DFT results

HfCuSi2 [P4/nmm], r2SCAN structure | LAK + Boltzmann transport with a constant relaxation time (remark: the same calculation in r2SCAN missed its lab check on Hall coefficients for a constant mean free path) | normal Hall coefficient at 295 K (low field along a, negative for n-type conduction) 4.74 ×10⁻¹⁰ m³/C | ordinary Hall coefficient R0 in the low-field limit (T = 295 K, H ∥ c, negative for electrons) 0.484 ×10⁻¹⁰ m³/C | direction-averaged ordinary low-field Hall coefficient RH at 295 K (negative for electrons) 3.32 ×10⁻¹⁰ m³/C
orthorhombic InLi2 [Cmcm, orthorhombic], geometry optimized at the r²SCAN level, axis convention c < a < b | HSE06 + Boltzmann transport with a constant mean free path (remark: the same calculation in r2SCAN missed its lab check) | normal Hall coefficient at 295 K (low field along a, negative for n-type conduction) 3.34 ×10⁻¹⁰ m³/C | ordinary Hall coefficient for B ∥ b and ωcτ ≪ 1 at 295 K (RH < 0 for electrons) 2.06 ×10⁻¹⁰ m³/C | ordinary Hall coefficient R0 in the low-field limit (T = 295 K, H ∥ c, negative for electrons) 2.44 ×10⁻¹⁰ m³/C | direction-averaged ordinary low-field Hall coefficient RH at 295 K (negative for electrons) 2.61 ×10⁻¹⁰ m³/C
hexagonal AuYSi [P63/mmc, hexagonal], crystal structure from r2SCAN | HSE06 + Boltzmann transport with a constant relaxation time (remark: the same calculation in r2SCAN missed its lab check on Hall coefficients for a constant mean free path; the mean Hall coefficient's sign depends on the scattering that is assumed) | normal Hall coefficient at 295 K (low field along a, negative for n-type conduction) 2.69 ×10⁻¹⁰ m³/C | ordinary Hall coefficient R0 in the low-field limit (T = 295 K, H ∥ c, negative for electrons) 21.8 ×10⁻¹⁰ m³/C | direction-averaged ordinary low-field Hall coefficient RH at 295 K (negative for electrons) 9.05 ×10⁻¹⁰ m³/C
tetragonal Be4B (tetraberyllium boride) [P4/nmm, tetragonal], crystal structure from r2SCAN | LAK + Boltzmann transport with a constant relaxation time (remark: the same calculation in r2SCAN missed its lab check on Hall coefficients for a constant mean free path; so anisotropic that a polycrystal's value can lie far from the mean) | normal Hall coefficient at 295 K (low field along a, negative for n-type conduction) 0.605 ×10⁻¹⁰ m³/C | ordinary Hall coefficient R0 in the low-field limit (T = 295 K, H ∥ c, negative for electrons) -1.05 ×10⁻¹⁰ m³/C | direction-averaged ordinary low-field Hall coefficient RH at 295 K (negative for electrons) 0.053 ×10⁻¹⁰ m³/C
orthorhombic IrYGe2 [Immm, orthorhombic], r2SCAN-relaxed structure, a < b < c | LAK + Boltzmann transport with a constant relaxation time (remark: the same calculation in r2SCAN missed its lab check on Hall coefficients for a constant mean free path; so anisotropic that a polycrystal's value can lie far from the mean) | normal Hall coefficient at 295 K (low field along a, negative for n-type conduction) -20.7 ×10⁻¹⁰ m³/C | ordinary Hall coefficient for B ∥ b and ωcτ ≪ 1 at 295 K (RH < 0 for electrons) 4.88 ×10⁻¹⁰ m³/C | ordinary Hall coefficient R0 in the low-field limit (T = 295 K, H ∥ c, negative for electrons) 3.20 ×10⁻¹⁰ m³/C | direction-averaged ordinary low-field Hall coefficient RH at 295 K (negative for electrons) -4.21 ×10⁻¹⁰ m³/C
L10 ZnPt | r2SCAN + Boltzmann transport with electron-phonon scattering (remark: this method missed its lab check on Hall coefficients for a constant mean free path) | normal Hall coefficient at 295 K (low field along a, negative for n-type conduction) 0.015 ×10⁻¹⁰ m³/C | ordinary Hall coefficient R0 in the low-field limit (T = 295 K, H ∥ c, negative for electrons) 1.98 ×10⁻¹⁰ m³/C | direction-averaged ordinary low-field Hall coefficient RH at 295 K (negative for electrons) 0.669 ×10⁻¹⁰ m³/C | phonon-limited μH at 295 K (from directional averages) 22 cm² V⁻¹ s⁻¹
MgIn3 [Pm-3m], r2SCAN structure | HSE06 + Boltzmann transport with a constant relaxation time (remark: the same calculation in r2SCAN missed its lab check on Hall coefficients for a constant mean free path; the mean Hall coefficient's sign depends on the scattering that is assumed) | low-field Hall coefficient R0 at T = 295 K -0.107 ×10⁻¹⁰ m³/C
tetragonal RhTi2 [I4/mmm, tetragonal], crystal structure from r2SCAN | LAK + Boltzmann transport with a constant mean free path (remark: the same calculation in r2SCAN missed its lab check) | normal Hall coefficient at 295 K (low field along a, negative for n-type conduction) -1.07 ×10⁻¹⁰ m³/C | ordinary Hall coefficient R0 in the low-field limit (T = 295 K, H ∥ c, negative for electrons) 4.55 ×10⁻¹⁰ m³/C | direction-averaged ordinary low-field Hall coefficient RH at 295 K (negative for electrons) 0.805 ×10⁻¹⁰ m³/C
Ta3Be2 [P4/mbm], r2SCAN structure | HSE06 + Boltzmann transport with a constant mean free path (remark: the same calculation in r2SCAN missed its lab check) | normal Hall coefficient at 295 K (low field along a, negative for n-type conduction) 0.771 ×10⁻¹⁰ m³/C | ordinary Hall coefficient R0 in the low-field limit (T = 295 K, H ∥ c, negative for electrons) 2.25 ×10⁻¹⁰ m³/C | direction-averaged ordinary low-field Hall coefficient RH at 295 K (negative for electrons) 1.26 ×10⁻¹⁰ m³/C
La3Ni3Zn [Cmcm], r2SCAN structure, axes a < b < c | r2SCAN with spin–orbit coupling + Boltzmann transport with a constant relaxation time (remark: the same calculation in r2SCAN missed its lab check on Hall coefficients for a constant mean free path; a component's sign depends on the scattering that is assumed) | normal Hall coefficient at 295 K (low field along a, negative for n-type conduction) -5.12 ×10⁻¹⁰ m³/C | ordinary Hall coefficient for B ∥ b and ωcτ ≪ 1 at 295 K (RH < 0 for electrons) -0.705 ×10⁻¹⁰ m³/C | ordinary Hall coefficient R0 in the low-field limit (T = 295 K, H ∥ c, negative for electrons) -2.68 ×10⁻¹⁰ m³/C | direction-averaged ordinary low-field Hall coefficient RH at 295 K (negative for electrons) -2.83 ×10⁻¹⁰ m³/C
niobium trisulfide-HP, r2SCAN cell and atomic positions, with c > a > b | r2SCAN with spin–orbit coupling + Boltzmann transport with a constant relaxation time (remark: the same calculation in r2SCAN missed its lab check on Hall coefficients for a constant mean free path; without dispersion, so weakly bound layers or chains may lie too far apart; a component's sign depends on the scattering that is assumed; so anisotropic that a polycrystal's value can lie far from the mean; numerically unsure, as it hardly conducts in one direction) | direction-averaged ordinary low-field Hall coefficient RH at 295 K (negative for electrons) -29.9 ×10⁻¹⁰ m³/C
rhombohedral Rh3ScSi7 [R-3c, rhombohedral], crystal structure from r2SCAN | HSE06 + Boltzmann transport with a constant mean free path (remark: the same calculation in r2SCAN missed its lab check; the mean Hall coefficient's sign depends on the scattering that is assumed; so anisotropic that a polycrystal's value can lie far from the mean) | normal Hall coefficient at 295 K (low field along a, negative for n-type conduction) -27.1 ×10⁻¹⁰ m³/C | ordinary Hall coefficient R0 in the low-field limit (T = 295 K, H ∥ c, negative for electrons) -45.9 ×10⁻¹⁰ m³/C | direction-averaged ordinary low-field Hall coefficient RH at 295 K (negative for electrons) -33.3 ×10⁻¹⁰ m³/C
orthorhombic Al3Ni5 [Cmmm, orthorhombic], geometry optimized at the r²SCAN level, axis convention c < a < b | r2SCAN + Boltzmann transport with a constant mean free path (remark: this method missed its lab check) | normal Hall coefficient at 295 K (low field along a, negative for n-type conduction) -2.88 ×10⁻¹⁰ m³/C | ordinary Hall coefficient for B ∥ b and ωcτ ≪ 1 at 295 K (RH < 0 for electrons) -3.66 ×10⁻¹⁰ m³/C | ordinary Hall coefficient R0 in the low-field limit (T = 295 K, H ∥ c, negative for electrons) -2.40 ×10⁻¹⁰ m³/C | direction-averaged ordinary low-field Hall coefficient RH at 295 K (negative for electrons) -2.98 ×10⁻¹⁰ m³/C
L12 SnPt3, crystal structure from r2SCAN | HSE06 + Boltzmann transport with a constant mean free path (remark: the same calculation in r2SCAN missed its lab check; the lattice has imaginary phonons at 295 K in one or more functionals; the mean Hall coefficient's sign depends on the scattering that is assumed) | low-field Hall coefficient R0 at T = 295 K 4.05 ×10⁻¹⁰ m³/C
monoclinic RuSc3C4 [C2/m, monoclinic], r²SCAN geometry, b < c < a setting | r2SCAN + Boltzmann transport with a constant relaxation time (remark: this method missed its lab check on Hall coefficients for a constant mean free path; the mean Hall coefficient's sign depends on the scattering that is assumed; so anisotropic that a polycrystal's value can lie far from the mean) | direction-averaged ordinary low-field Hall coefficient RH at 295 K (negative for electrons) 4.35 ×10⁻¹⁰ m³/C
D019 SnMg3, crystal structure from r2SCAN | r2SCAN + Boltzmann transport with a constant relaxation time (remark: this method missed its lab check on Hall coefficients for a constant mean free path; a component's sign depends on the scattering that is assumed) | normal Hall coefficient at 295 K (low field along a, negative for n-type conduction) -0.966 ×10⁻¹⁰ m³/C | ordinary Hall coefficient R0 in the low-field limit (T = 295 K, H ∥ c, negative for electrons) 1.31 ×10⁻¹⁰ m³/C | direction-averaged ordinary low-field Hall coefficient RH at 295 K (negative for electrons) -0.209 ×10⁻¹⁰ m³/C
hexagonal palladium monotelluride | PBEsol + Boltzmann transport with electron-phonon scattering (remark: the same calculation in r2SCAN missed its lab check on Hall coefficients for a constant mean free path; may not be converged) | normal Hall coefficient at 295 K (low field along a, negative for n-type conduction) 1.16 ×10⁻¹⁰ m³/C | ordinary Hall coefficient R0 in the low-field limit (T = 295 K, H ∥ c, negative for electrons) -1.74 ×10⁻¹⁰ m³/C | direction-averaged ordinary low-field Hall coefficient RH at 295 K (negative for electrons) 0.193 ×10⁻¹⁰ m³/C | phonon-limited μH at 295 K (from directional averages) 0.81 cm² V⁻¹ s⁻¹
orthorhombic V2P (divanadium phosphide) [Pnma, orthorhombic], r2SCAN cell and atomic positions, with c > a > b | HSE06 + Boltzmann transport with a constant relaxation time (remark: the same calculation in r2SCAN missed its lab check on Hall coefficients for a constant mean free path) | normal Hall coefficient at 295 K (low field along a, negative for n-type conduction) -1.47 ×10⁻¹⁰ m³/C | ordinary Hall coefficient for B ∥ b and ωcτ ≪ 1 at 295 K (RH < 0 for electrons) -3.46 ×10⁻¹⁰ m³/C | ordinary Hall coefficient R0 in the low-field limit (T = 295 K, H ∥ c, negative for electrons) -2.27 ×10⁻¹⁰ m³/C | direction-averaged ordinary low-field Hall coefficient RH at 295 K (negative for electrons) -2.40 ×10⁻¹⁰ m³/C
orthorhombic ReBiO4 [Cmcm, orthorhombic], r2SCAN-relaxed structure, a < c < b | PBEsol + Boltzmann transport with a constant mean free path (remark: the same calculation in r2SCAN missed its lab check; the mean Hall coefficient's sign depends on the scattering that is assumed; so anisotropic that a polycrystal's value can lie far from the mean; numerically unsure, as it hardly conducts in one direction) | normal Hall coefficient at 295 K (low field along a, negative for n-type conduction) -5.43 ×10⁻¹⁰ m³/C | ordinary Hall coefficient for B ∥ b and ωcτ ≪ 1 at 295 K (RH < 0 for electrons) -0.202 ×10⁻¹⁰ m³/C | ordinary Hall coefficient R0 in the low-field limit (T = 295 K, H ∥ c, negative for electrons) -3.42 ×10⁻¹⁰ m³/C | direction-averaged ordinary low-field Hall coefficient RH at 295 K (negative for electrons) -3.02 ×10⁻¹⁰ m³/C
fluorite-type LuH2 [Fm-3m], r2SCAN structure | PBEsol + Boltzmann transport with a constant mean free path (remark: the same calculation in r2SCAN missed its lab check) | low-field Hall coefficient R0 at T = 295 K 0.137 ×10⁻¹⁰ m³/C
D024 ZrPd3 [P63/mmc], r2SCAN structure | r2SCAN with spin–orbit coupling + Boltzmann transport with a constant relaxation time (remark: the same calculation in r2SCAN missed its lab check on Hall coefficients for a constant mean free path; a component's sign depends on the scattering that is assumed) | normal Hall coefficient at 295 K (low field along a, negative for n-type conduction) 10.8 ×10⁻¹⁰ m³/C | ordinary Hall coefficient R0 in the low-field limit (T = 295 K, H ∥ c, negative for electrons) 27.4 ×10⁻¹⁰ m³/C | direction-averaged ordinary low-field Hall coefficient RH at 295 K (negative for electrons) 16.3 ×10⁻¹⁰ m³/C
tetragonal NbSiAs [P4/nmm, tetragonal], crystal structure from r2SCAN | PBEsol + Boltzmann transport with a constant mean free path (remark: the same calculation in r2SCAN missed its lab check; the mean Hall coefficient's sign depends on the scattering that is assumed) | normal Hall coefficient at 295 K (low field along a, negative for n-type conduction) -2.71 ×10⁻¹⁰ m³/C | ordinary Hall coefficient R0 in the low-field limit (T = 295 K, H ∥ c, negative for electrons) 21.5 ×10⁻¹⁰ m³/C | direction-averaged ordinary low-field Hall coefficient RH at 295 K (negative for electrons) 5.35 ×10⁻¹⁰ m³/C
β-tungsten monoboride [Cmcm, orthorhombic], geometry optimized at the r²SCAN level, axis convention c < a < b | LAK + Boltzmann transport with a constant mean free path (remark: the same calculation in r2SCAN missed its lab check) | normal Hall coefficient at 295 K (low field along a, negative for n-type conduction) -0.464 ×10⁻¹⁰ m³/C | ordinary Hall coefficient for B ∥ b and ωcτ ≪ 1 at 295 K (RH < 0 for electrons) -0.515 ×10⁻¹⁰ m³/C | ordinary Hall coefficient R0 in the low-field limit (T = 295 K, H ∥ c, negative for electrons) -1.14 ×10⁻¹⁰ m³/C | direction-averaged ordinary low-field Hall coefficient RH at 295 K (negative for electrons) -0.706 ×10⁻¹⁰ m³/C
tetragonal MgLu2Ge2 [P4/mbm, tetragonal], crystal structure from r2SCAN | r2SCAN with spin–orbit coupling + Boltzmann transport with a constant relaxation time (remark: the same calculation in r2SCAN missed its lab check on Hall coefficients for a constant mean free path) | normal Hall coefficient at 295 K (low field along a, negative for n-type conduction) -1.35 ×10⁻¹⁰ m³/C | ordinary Hall coefficient R0 in the low-field limit (T = 295 K, H ∥ c, negative for electrons) 16.7 ×10⁻¹⁰ m³/C | direction-averaged ordinary low-field Hall coefficient RH at 295 K (negative for electrons) 4.66 ×10⁻¹⁰ m³/C